Task: estimate the DFT-r2SCAN result for Ti9Ga2Al (P4/mmm).
Answer: mean atomic volume 16.3 Å^3/atom